Calculated properties

Task: estimate the LAK on r2SCAN geometries result for an O atom (bonded to 1 Ga and 2 Zn; 3.60 Å from the defect) at an O vacancy holding one H (charge -1; as H on metal; the missing O was bonded to 2 In and 2 Zn; nearest metals In at 1.5 Å, In at 2.1 Å, Zn at 2.5 Å, Zn at 2.6 Å and Ga at 3.9 Å) in amorphous InGaZnO4 of low density (5.24 g/cm³) (remark: such values missed their lab check; a learned potential made the glass; metals trap two of the electrons, and in HSE06 such forms are almost never as stable as charge +1).
Answer: nuclear quadrupole coupling constant C_Q of ¹⁷O 4.66 MHz

Task: estimate the r2SCAN-D4/SMD//B3LYP-D4 result for hydrolytic cleavage of the titanium–oxygen bond of the TiO2 model compound TiF3-OTi(OH)3 by H2O in an aqueous medium (3 further explicit waters, in pure water, hydrolysis) (remark: this method missed its lab check; the metal has fewer neighbors than in many solids, so may react far more easily than its film; the metal may hold too few waters; ωB97M-V's barriers on metals are below measured ones; forms with a further bridge, which can be much lower, were left out).
Answer: free energy of activation ΔG_act (25 °C, max. rise from reactants or any prior minimum) 54.9 kJ/mol and log10 of the pseudo-first-order Eyring rate constant per bond in s⁻¹ at 25 °C in pure water 3.2

Q: What does HSE06 on r2SCAN geometries give for an In atom (neighbours O at 2.15, 2.17 and 2.18 Å; H at 1.96 Å; nearest metal In at 2.99 Å; 1.79 Å from the defect) with the most spin in its sphere at an O vacancy holding one H (charge 0; as H on metal; the missing O was bonded to 2 In and 1 Zn; nearest metals In at 1.8 Å, Zn at 2.0 Å, In at 2.2 Å, In at 3.5 Å and Ga at 3.5 Å) in amorphous In-Ga-Zn-O (In:Ga:Zn = 4:2:3) (remark: a learned potential made the glass; it may ionize in a larger cell; this form is never the stable one in HSE06)?
A: The Ns↑ − Ns↓ in the atom's PAW sphere is 0.087 electrons, the p-projected spin density integrated over the atomic PAW sphere is 0.053 electrons and the d spin density integrated over the atom's PAW sphere is 0.012 electrons.

Task: estimate the r2SCAN+rVV10 result for wurtzite Ga0.75Sc0.25N with 8.33% In on the cation sublattice (stress-free, one quasi-random Ga32Sc12In4N48 cell).
Answer: effective coordination number (ECN) of N 3.9 and average bond length of N 1.992 angstrom

Task: estimate the HSE06 (relaxed in HSE06) result for vacant O site in amorphous In–Ga–Zn oxide (In:Ga:Zn = 1:3:6) (mean over samples) (remark: a learned potential made the glass; not checked against measurements; the RPA puts such levels lower in energy).
Answer: (+2/0) charge transition level below the conduction band minimum, between the most stable site of each charge state 0.08 eV

Q: What does r²SCAN give for the point defect Cu_i in zincblende Ge0.5Si0.5 (ordered model, charge +1) (remark: rough, as an atom is too loosely held to be harmonic)?
A: The onsite force constant Φii of the copper atom along any direction is 2.2 eV/Å².

Task: estimate the ωB97M-V//ωB97X-D3(BJ) result for the electron-induced loss of a singly charged fluorine cation from gas-phase OsOF leaving neutral OsO and 2 free electrons (remark: not checked against measurements; a ground state's spin is unsure; spin-contaminated; lacks the spin-orbit correction).
Answer: reaction threshold energy from thermochemistry at 0 K 23.19 eV

Task: estimate the rev-vdW-DF2 result for dissociation of adsorbed SiCH3 into CH3* and Si* on Al-terminated θ-CuAl2(001) (remark: not checked against measurements).
Answer: reaction energy E_rxn, non-interacting separate adsorbates -0.17 eV

Q: What does B3LYP-D4/C-PCM give for the aqueous cleavage of the Si-Si bond of Si(SiH3)(OH)2-SiH3 (a cluster model of silicon) by water (helped by HF) (3 further explicit waters, etchant at 1 mol/L, direct path with no adduct) (remark: this method missed its lab check)?
A: The rise in G at 25 °C evaluated between the same two points as the ωB97M-V barrier is 108.8 kJ/mol.

Q: What does rev-vdW-DF2 give for AlH(CH3)2Cl* + RuCl3* → Al(CH3)2Cl* + RuHCl3* on RuAl(100) (Al termination) (remark: the barrier may be far too high, as the path may not begin at the reactant's lowest pose)?
A: The Al-H separation at the saddle point for the dissociating bond is 1.88 angstrom, the H···Ru distance in the TS geometry (bond making) is 2.48 angstrom, the abs(ν_imag) at the TS, rigid slab is 59 cm-1, the q_Bader(ads) at the TS is -3.25 e and the zero-point energy contribution to the forward activation barrier is -0.02 eV.

Q: What does r2SCAN+rVV10 give for rock salt Al0.75Sc0.25N with Zn on 12.5% of the cation sites and compensating vacancies on 4.17% of the N sites (stress-free, one quasi-random Al30Sc12Zn6N46 cell)?
A: The average Bader charge per Al atom is 2.52 e, the average Bader charge per Sc atom is 1.89 e, the average Bader charge per Zn atom is 1.08 e and the average Bader charge per N atom is -2.28 e.

Q: What does ωB97M-V//ωB97X-D3(BJ) give for the gas-phase dissociation Ag(CO)⁻ (in loosely held pieces) → Ag⁻ + CO (remark: not checked against measurements)?
A: The dissociation energy D_0 is 0.05 eV.

Task: estimate the transition-state theory on RPBE//r2SCAN+rVV10 result for the reaction O-Hf(NEtMe)3* + H2 → O-HfH(NEtMe)2* + HNEtMe (co-reactant's ligand exchange; following O-H* + Hf(NEtMe)4 → O-Hf(NEtMe)3* + HNEtMe; the grafted Hf is bonded to one O and one OH of the surface) on α-cristobalite SiO2(101) surface with a single-silanol density of 4.9 nm⁻² (1.63 nm² cell) (remark: r2SCAN+rVV10 missed its lab check on barriers; a lower path may exist; the products lie above the transition state).
Answer: decadic logarithm of the rate per available site in 1/s, from the gas phase over the barrier, at 1 Torr and 100 °C -12.6, decadic logarithm of the rate per available site in 1/s, from the gas phase over the barrier, at 1 Torr and 200 °C -9.2, decadic logarithm of the rate per available site in 1/s, from the gas phase over the barrier, at 1 Torr and 300 °C -6.9 and decadic logarithm of the rate per available site in 1/s, from the gas phase over the barrier, at 1 Torr and 400 °C -5.4

Task: estimate the optB88-vdW//rev-vdW-DF2 result for N2H4* dissociation to NH2NH* + H* at the (111) surface of molybdenum (remark: not checked against measurements).
Answer: reaction energy E_rxn, non-interacting separate adsorbates -1.17 eV

Task: estimate the transition-state theory on HSE06-D3(BJ)//r2SCAN+rVV10 result for the reaction Si(nPr)Cl3 → SiC3H7Cl2* + Cl* (Si(nPr)Cl3 = trichloro(propyl)silane) on a-Al2O3 (7.2 OH/nm²) (1.11 nm² cell, gas at 10 Pa) (remark: r2SCAN+rVV10 missed its lab check on sticking probabilities; includes a surface proton's move; one patch of a glass that a learned potential made; the slab has a lower form; with estimated vibrations).
Answer: log10 of the first-order rate constant for reaction of the adsorbed species, in s⁻¹, at 250 °C 7.5

Q: What does GGA-PBEsol give for the band of the antisymmetric Sn-H stretch of SnH3 bonded to Si (one mode per cell) at the reacting site after the step SnH4(g) → SnH3* + H* (at the two atoms of one dimer (bare Si and bare Si)) on Si(001)-2×1 surface without adsorbates (2.4 nm² cell) (remark: the product may have lower forms)?
A: The ν̃_harm is 1879 cm-1.

Task: estimate the detailed balance with unit sticking on rev-vdW-DF2 result for Ru(C6H6)(chd) adsorbed on Ru/Si-terminated CsCl-type RuSi(110) (chd: 1,3-cyclohexadiene) (remark: this method missed its lab check on binding energies).
Answer: log10 of the desorption rate constant in s⁻¹ at 200 °C 9.1, log10 of the desorption rate constant in s⁻¹ at 300 °C 10.6 and log10 of the desorption rate constant in s⁻¹ at 400 °C 11.5

Task: estimate the r²SCAN result for a Zn atom (bonded to 4 O; 3.92 Å from the defect) at an O vacancy holding one H (charge +1; as H on metal; the missing O was bonded to 2 In and 1 Zn; nearest metals In at 2.0 Å, Zn at 2.1 Å, In at 2.2 Å, In at 3.1 Å and Zn at 3.7 Å) in amorphous indium zinc oxide with an atomic In:Zn ratio of 1:1 (remark: such values missed their lab check; a learned potential made the glass).
Answer: ⁶⁷Zn quadrupole coupling constant (C_Q) 28.1 MHz and quadrupole asymmetry parameter η 0.69

Task: estimate the HSE result for the H_i-N_i associate in monoclinic HfO2 [P21/c, No. 14] (net spin 0 μB at charge +2 and 1 μB at charge +1, in a metastable form at charge +1) (remark: one charge is never the lowest (negative U); from an extrapolated curve; such barriers missed their lab check, and real ones can be far lower).
Answer: classical thermal barrier for electron capture from the 1D configuration-coordinate model, starting charge state +2 0.02 eV and Eb (Marcus), electron capture, q = +2 0.03 eV

Q: What does HSE give for Ag on Si's site in 4H-SiC [P63mc] (on the hexagonal site of Si, net spin 2 μB at charge -1 and 1 μB at charge -2) (remark: the spin is unsure; such values missed their lab check)?
A: The spectral width of the emission at T = 0 K (e⁻ capture, initial q = -1) is 0.32 eV and the emission linewidth at 0 K for hole capture by the -2 charge state is 0.33 eV.

Q: What does ωB97X-D3(BJ) give for gaseous Mo(CO)(NO)⁻ (singlet, anion of: carbonyl(nitrosyl)molybdenum)?
A: The zero-point vibrational energy is 0.414 eV, the lowest harmonic vibrational frequency is 97 cm-1 and the highest harmonic vibrational frequency is 1926 cm-1.

Q: What does LDA on r2SCAN+rVV10 geometries give for a free-standing (-111) slab of monoclinic (P21/c) HfO2 with 6 cation layers (bare, doped with 2 Nd for Hf and 1 O vacancy per 44 Å² cell, dopants in the middle layers) (remark: not checked against measurements)?
A: The solution energy (taking up hexagonal Nd2O3 and giving off monoclinic HfO2) is 0.841 eV per Nd and the absolute difference in vacuum-level step between the doped and undoped films is 0.39 eV.

Q: What does DFT-LDA give for a (001) SrTiO3/BaTiO3 perovskite SL (1 and 1 cation planes in turn, stress-free, space group Cm, pseudocubic axes a ≤ b) (remark: the same calculation in r2SCAN+rVV10 missed its lab check; the cell is polar, so this may be a frozen ferroelectric's response; omits the quantum motion that keeps real SrTiO3 non-polar)?
A: The soft-mode frequency ωs in the a direction is 88 cm-1, the soft TO mode frequency for E ∥ b is 88 cm-1, the ω_soft (E ∥ c) is 89 cm-1, the fractional soft-mode contribution to ε_ion along a is 0.41, the relative contribution of the soft mode to the lattice dielectric constant along b is 0.41 and the fraction of the c-axis ionic permittivity due to the soft mode is 0.74.

Q: What does r2SCAN+rVV10 give for SOCl2 adsorbate on the clean (111) surface of iridium (coverage 0.98 per nm², reacted: split into SO (on Ir) and 2 × Cl (on Ir), 2 S-Cl bonds opened)?
A: The shortest Cl-Ir bond length between adsorbate and surface is 2.46 angstrom, the shortest S-Ir bond length between adsorbate and surface is 2.28 angstrom and the shortest O-Ir bond length between adsorbate and surface is 2.08 angstrom.